Calculated properties

Sc₂NiGa (P4/mmm), (110) surface, film 6.8 angstroms in thickness by r²SCAN-L (remark: doubtful) => electronic DOS in a window of about ±0.2 eV centered on the Fermi energy 0.740 states/eV per atom
TiMoSe₄ (Cm), 2D slab, 4 monolayers by HSE06+D3(BJ) => electronic DOS in a window of about ±0.2 eV centered on the Fermi energy 0.319 states/eV per atom
Ca4Mg (I4/m), (110) surface, 20.3 Å film by GGA-PBEsol => electronic DOS in a window of about ±0.2 eV centered on the Fermi energy 1.336 states/eV per atom
Hf₂Ni₂Au (P4/mbm), (100) surface, film 3.5 angstroms in thickness by GGA-PBEsol => electronic DOS in a window of about ±0.2 eV centered on the Fermi energy 0.820 states/eV per atom